We ran binary-encounter-Bethe (BEB) theory on G0W0 levels//ωB97X-D3(BJ) on gaseous TeO2F (name: fluorodioxotellurium) (remark: not checked against measurements) and found that its electron-impact total ionization cross section (TICS) at 12 eV is 0.0534 Å², its electron-impact total ionization cross section (TICS) at 15 eV is 0.632 Å², its electron-impact total ionization cross section (TICS) at 20 eV is 2.18 Å², its electron-impact total ionization cross section (TICS) at 30 eV is 4.70 Å², its electron-impact total ionization cross section (TICS) at 50 eV is 7.17 Å² and its electron-impact total ionization cross section (TICS) at 70 eV is 8.00 Å².
We ran binary-encounter-Bethe (BEB) theory on G0W0 levels//ωB97X-D3(BJ) on gaseous ZrCl2(OMe)2 (name: dichlorodimethoxozirconium) (remark: not checked against measurements) and found that its electron-impact total ionization cross section (TICS) at 12 eV is 0.330 Å², its electron-impact total ionization cross section (TICS) at 15 eV is 2.81 Å², its electron-impact total ionization cross section (TICS) at 20 eV is 7.38 Å², its electron-impact total ionization cross section (TICS) at 30 eV is 13.8 Å², its electron-impact total ionization cross section (TICS) at 50 eV is 19.3 Å² and its electron-impact total ionization cross section (TICS) at 70 eV is 20.6 Å².
When gaseous BH(OMe)2 (name: dimethoxyborane) is calculated with binary-encounter-Bethe (BEB) theory on G0W0 levels//ωB97X-D3(BJ) (remark: not checked against measurements), the electron-impact total ionization cross section (TICS) at 12 eV is 0.0762 Å², the electron-impact total ionization cross section (TICS) at 15 eV is 0.900 Å², the electron-impact total ionization cross section (TICS) at 20 eV is 3.14 Å², the electron-impact total ionization cross section (TICS) at 30 eV is 6.87 Å², the electron-impact total ionization cross section (TICS) at 50 eV is 10.3 Å² and the electron-impact total ionization cross section (TICS) at 70 eV is 11.2 Å².
We ran binary-encounter-Bethe (BEB) theory on G0W0 levels//ωB97X-D3(BJ) on gaseous GaF (name: gallium monofluoride) (remark: not checked against measurements) and found that its electron-impact total ionization cross section (TICS) at 12 eV is 0.163 Å², its electron-impact total ionization cross section (TICS) at 15 eV is 0.571 Å², its electron-impact total ionization cross section (TICS) at 20 eV is 1.45 Å², its electron-impact total ionization cross section (TICS) at 30 eV is 2.65 Å², its electron-impact total ionization cross section (TICS) at 50 eV is 3.86 Å² and its electron-impact total ionization cross section (TICS) at 70 eV is 4.29 Å².
We ran binary-encounter-Bethe (BEB) theory on G0W0 levels//ωB97X-D3(BJ) on gaseous n-C3F7 (name: heptafluoropropyl radical) (remark: not checked against measurements) and found that its electron-impact total ionization cross section (TICS) at 12 eV is 0.0489 Å², its electron-impact total ionization cross section (TICS) at 15 eV is 0.181 Å², its electron-impact total ionization cross section (TICS) at 20 eV is 1.24 Å², its electron-impact total ionization cross section (TICS) at 30 eV is 4.80 Å², its electron-impact total ionization cross section (TICS) at 50 eV is 9.19 Å² and its electron-impact total ionization cross section (TICS) at 70 eV is 11.2 Å².
We ran binary-encounter-Bethe (BEB) theory on Hartree-Fock orbitals with an ωB97M-V threshold on gaseous SiCl3(OMe) (name: trichloro(methoxy)silane) (remark: not checked against measurements) and found that its electron-impact total ionization cross section (TICS) at 12 eV is 0.0596 Å².
We ran binary-encounter-Bethe (BEB) theory on G0W0 levels//ωB97X-D3(BJ) on gaseous P2 (name: diphosphorus) (remark: not checked against measurements) and found that its electron-impact total ionization cross section (TICS) at 12 eV is 0.733 Å², its electron-impact total ionization cross section (TICS) at 15 eV is 2.19 Å², its electron-impact total ionization cross section (TICS) at 20 eV is 4.23 Å², its electron-impact total ionization cross section (TICS) at 30 eV is 6.56 Å², its electron-impact total ionization cross section (TICS) at 50 eV is 7.73 Å² and its electron-impact total ionization cross section (TICS) at 70 eV is 7.57 Å².
We ran binary-encounter-Bethe (BEB) theory on G0W0 levels//ωB97X-D3(BJ) on gaseous SiS (name: silicon monosulfide) (remark: not checked against measurements) and found that its electron-impact total ionization cross section (TICS) at 12 eV is 0.704 Å², its electron-impact total ionization cross section (TICS) at 15 eV is 2.14 Å², its electron-impact total ionization cross section (TICS) at 20 eV is 4.19 Å², its electron-impact total ionization cross section (TICS) at 30 eV is 6.48 Å², its electron-impact total ionization cross section (TICS) at 50 eV is 7.67 Å² and its electron-impact total ionization cross section (TICS) at 70 eV is 7.52 Å².